Simulation summary

Crystal & Space group & Functional & Electronic density of states near the Fermi level (within about 0.2 eV) [states/eV per atom] \\
\hline
La3P2S & Immm, no. 71 & AM05 & 0.290 \\